DFT results

When an ultrathin sheet of WSSe (bilayer, one layer rotated by 180°, S at the hollow site) is calculated with PBE (remark: doubtful), the ionization energy is 4.3 eV.

When NaLaSn2O6 (No. 123) is calculated with LDA (remark: doubtful: it includes the strain energy of another functional's geometry), the formation energy is -2.3 eV/atom.

We ran PBEsol+D3 on an ultrathin sheet of BiInSeTe2 (remark: doubtful: it includes the strain energy of another functional's geometry) and found that its formation energy is -0.2 eV/atom.

When HfTiSiGe (No. 47) (superlattice with a 1 + 1 repeat) is calculated with PBEsol, the volume is 16 Å³/atom.

When an ultrathin sheet of Bi2Se3 is calculated with LDA, the ionization energy is 6.0 eV.

When FeCo2Ni (P3m1) is calculated with WC, the net magnetic moment is 1.6 μB/atom.

When an ultrathin sheet of ZrSeTe (bilayer, one layer rotated by 180°, Se directly above Se) is calculated with LDA+SOC (remark: doubtful), the work function is 5.2 eV.

When an ultrathin sheet of Tl2O is calculated with PBEsol, the electron affinity is 4.1 eV.